Calculated properties

compound; space group; method; remark; top zone-centre optical mode [cm-1]
Y6ScAlN8; R-3m; PET-OMAD-S (machine-learned potential); without LO-TO splitting; 605